First-principles data

initially bare AlN(10-10), after adsorbing 2.2 F per nm², reaction HF(g) → F(surface) + 1/2 H2(g), 0.93 nm² cell | r2SCAN+rVV10 (remark: not checked against measurements) | average reaction energy from zero to this coverage: -1.26 eV